Computed values

Mg8Ni2Ir [C2/m] by DFT-r2SCAN => states at Fermi level with spin-orbit coupling 0.38 per eV per atom, cohesive energy with spin-orbit coupling 2.77 eV/atom
MgIr2B2 [I4/mmm] by DFT-r2SCAN => states at Fermi level with spin-orbit coupling 0.12 per eV per atom, cohesive energy with spin-orbit coupling 5.84 eV/atom
Sr2Pd6SiSb [C2/m] by DFT-r2SCAN => states at Fermi level with spin-orbit coupling 0.41 per eV per atom
HfTaCo4 [F-43m] by DFT-r2SCAN => states at Fermi level with spin-orbit coupling 0.84 per eV per atom, cohesive energy with spin-orbit coupling 5.50 eV/atom
HfRuAl [Cmcm] by DFT-r2SCAN => states at Fermi level with spin-orbit coupling 0.52 per eV per atom, cohesive energy with spin-orbit coupling 5.93 eV/atom
Cu4Au2Ga [Cmmm] by DFT-r2SCAN => states at Fermi level with spin-orbit coupling 0.35 per eV per atom
WNi4Pt3 [C2/m] by DFT-r2SCAN => states at Fermi level with spin-orbit coupling 0.82 per eV per atom, cohesive energy with spin-orbit coupling 5.30 eV/atom
Ca3AuGa3Ge2 [P-62m] by DFT-r2SCAN => states at Fermi level with spin-orbit coupling 0.17 per eV per atom
LaW2Ge2C [P4/mmm] by DFT-r2SCAN => states at Fermi level with spin-orbit coupling 0.37 per eV per atom
MnRh14Ir [P4/mmm] by DFT-r2SCAN => states at Fermi level with spin-orbit coupling 1.08 per eV per atom, cohesive energy with spin-orbit coupling 5.27 eV/atom
PuSn3 [Pm-3m] by DFT-r2SCAN => states at Fermi level with spin-orbit coupling 0.99 per eV per atom
Sr2Pt5Ga4 [Fmmm] by DFT-r2SCAN => states at Fermi level with spin-orbit coupling 0.32 per eV per atom
UFe8Al4 [I4/mmm] by DFT-r2SCAN => states at Fermi level with spin-orbit coupling 0.65 per eV per atom
TiPt2Au [Pmmn] by DFT-r2SCAN => states at Fermi level with spin-orbit coupling 0.41 per eV per atom
Pd8Au2Sn [C2/m] by DFT-r2SCAN => states at Fermi level with spin-orbit coupling 0.62 per eV per atom
TlPdNpTe3 [P2_1/m] by r²SCAN+rVV10 => states at Fermi level with spin-orbit coupling 0.47 per eV per atom